First-principles data

formula; case; functional; remark; nuclear quadrupole coupling constant C_Q of ¹⁷O [MHz]
amorphous In-Ga-Zn-O (In:Ga:Zn = 1:4:1); O atom (bonded to 3 Ga at 1.82 to 1.94 Å), quenched sample no. 5, free of defects; LAK on r2SCAN geometries; "such values missed their lab check; a learned potential made the glass"; 6.25